[hybrid DFT (HSE06)] SrRh6SiAs3 (space group #187), As_Rh^{0} (12-fold site), 33-atom cell, μ_i = μ_i(pure element) (remark: doubtful: it includes the strain energy of another functional's geometry): energy of formation = 2.55 eV
[hybrid DFT (HSE06)] KMg2Zn2Bi3 (space group #166) (remark: doubtful: it includes the strain energy of another functional's geometry): ΔH_mix relative to KMg4Bi3 (R-3m) and KZn4Bi3 (R-3m) = -28.66 meV atom⁻¹
[hybrid DFT (HSE06)] Sc4NS (space group C2/m), Br substituting for S, 1 in 6: electronic density of states near the Fermi level (within about 0.4 eV) = 0.460 states/eV per atom
[DFT (PBEsol)] KBaHgSb (space group #216), V_Ba^{0}, 32-atom cell, μ_i = μ_i(pure element): energy of formation = 3.23 eV
[r²SCAN+D3(BJ)-ATM+SOC] Sr3LaPt8 (space group #8), V_Sr^{0} (next to 3 La, 12 Pt and 1 Sr), 36-atom cell, μ_i = μ_i(pure element) (remark: doubtful: it includes the strain energy of another functional's geometry): energy of formation = 1.82 eV
[vdW-DF-C09] BaZnS2O8 (space group #147), V_O^{0} (4-fold site), cell size N_atoms = 36: calculated largest gap near E_F = 4.822 eV, calculated energy gap between occupied and unoccupied states = 4.822 eV
[hybrid DFT (HSE06)] TiNi2Cu (110) (space group #123), 4.3 Å thick (remark: doubtful: it includes the strain energy of another functional's geometry): surface energy σ = 1.75 J/m2
[EAM (force field)] Ta2W (space group #139): volume = 17.2 Å³ per atom
[r²SCAN+rVV10] K2Mg2Si2O7 (10-10) (space group #162), 13.2 Å thick: valence band maximum below the vacuum level = 4.39 eV
[PET-MAD-S 1.6 (machine-learned potential)] Zr2TiAl3 (10-10) (space group #194), 9.3 Å thick: surface energy σ = 1.80 J/m2
[r²SCAN+SOC] Y2PtSi3 (space group #191), Ge_Si, on 1 of 12 sublattice sites: substitution energy E_sub = 0.27 eV
[LDA (VWN)] Pd2Au7 (space group #162), In_Au (next to 6 Au and 6 Pd), on 1 of 21 sublattice sites (remark: doubtful): electronic density of states near the Fermi level (within about 0.4 eV) = 0.354 states/eV per atom
[DFT (PBEsol)] perovskite LaVO3 (100) (space group #62), 8.2 Å thick (remark: not the ground state): magnetic moment per atom = 0.40 μ_B/atom
[DFT (PBEsol)] Ba5LaO6 (space group #12): electronic density of states near the Fermi level (within about 0.4 eV) = 0.190 states/eV per atom
[DFT (LDA)] Sr3Zn2Sn4 (010) (space group #12), 9.3 Å thick: electronic density of states near the Fermi level (within about 0.2 eV) = 0.421 states/eV per atom
[HSEsol] double perovskite Ca2NiWO6 (010), 8.3 Å thick: calculated energy band gap = 3.15 eV